Calculated properties

DFT (LDA) run on SnGeSe4 (space group P2/m) finished: density of states within about 0.2 eV of the Fermi energy = 0.191 states/eV per atom